Q: What does r²SCAN give for V5Co in Cmmm?
A: The near-Fermi-level density of states (DOS, window half-width ≈ 0.2 eV) is 0.894 states/eV per atom.